{"compound": "Cs2HgSiTe4", "space_group": "P2/c", "method": "r2SCAN+rVV10", "surface energy weighted by Wulff facet area fractions [J/m²]": 0.19, "surface area fraction of the dominant form on the equilibrium crystal shape [%]": 38, "particle flatness (Wulff model)": 1.29, "elongation of the Wulff shape": 2.03, "Wulff shape sphericity Ψ": 0.82, "energy of formation of a 5 nm nanocrystal [eV per atom]": -0.599}
{"compound": "Th3Pt4", "space_group": "R-3", "system": "(4-3-11) surface", "method": "r²SCAN", "E_vac − EF [eV]": 3.41}
{"compound": "Ba5FO12V3 apatite", "method": "r²SCAN", "cell volume per atom [Å^3/atom]": 17.7}
{"compound": "Al2BaTe4 (0 2 3) surface", "space_group": "Cccm, No. 66", "method": "r2SCAN+rVV10", "remark": "may be polar", "surface energy [J/m²]": 0.44}